Within HSE06, Al on Si's site next to a vacancy of C in 4H-SiC in P63mc (in its lowest form at each charge) (remark: not checked against measurements) is found to have a change in formation energy at a hydrostatic volume change of -1.5% (charge +1, Fermi level at the valence band top) of 37 meV, a change in formation energy at a hydrostatic volume change of +1.5% (charge +1, Fermi level at the valence band top) of -47 meV, a change in formation energy at -2% biaxial strain in the (001) plane (charge +1, Fermi level at the valence band top) of 139 meV, a change in formation energy at +2% biaxial strain in the (001) plane (charge +1, Fermi level at the valence band top) of -95 meV, a change in formation energy at -1% strain under uniaxial stress along [100] in the most favourable orientation (charge +1, Fermi level at the valence band top) of 84 meV and a change in formation energy at +1% strain under uniaxial stress along [100] in the most favourable orientation (charge +1, Fermi level at the valence band top) of 3 meV.

A defect pair of a sulfur atom occupying a nitrogen lattice site and a lithium atom occupying an aluminum lattice site in AlN (ground-state configuration in each charge state) was studied in HSE06 (remark: not checked against measurements), where its change in formation energy at a hydrostatic volume change of -1.5% (charge 0) equals 254 meV, its change in formation energy at a hydrostatic volume change of +1.5% (charge 0) equals -257 meV, its change in formation energy at -2% biaxial strain in the (001) plane (charge 0) equals 586 meV, its change in formation energy at +2% biaxial strain in the (001) plane (charge 0) equals -614 meV, its change in formation energy at -1% strain under uniaxial stress along [100] in the most favourable orientation (charge 0) equals 101 meV and its change in formation energy at +1% strain under uniaxial stress along [100] in the most favourable orientation (charge 0) equals -117 meV.

Within HSE06, a defect pair of an yttrium atom occupying a hafnium lattice site and a tin atom occupying a hafnium lattice site in monoclinic HfO₂ (ground-state configuration in each charge state) (remark: not checked against measurements) is found to have a change in formation energy at a hydrostatic volume change of -1.5% (charge -1, Fermi level at the valence band top) of 158 meV, a change in formation energy at a hydrostatic volume change of +1.5% (charge -1, Fermi level at the valence band top) of -152 meV, a change in formation energy at -2% biaxial strain in the (001) plane (charge -1, Fermi level at the valence band top) of 250 meV, a change in formation energy at +2% biaxial strain in the (001) plane (charge -1, Fermi level at the valence band top) of -225 meV, a change in formation energy at -1% strain under uniaxial stress along [100] (charge -1, Fermi level at the valence band top) of 83 meV and a change in formation energy at +1% strain under uniaxial stress along [100] (charge -1, Fermi level at the valence band top) of -85 meV.